Simulation summary

Calculations on RbO3Cl (#160) with PBE0 yield a computed smallest direct gap of 7.775 eV.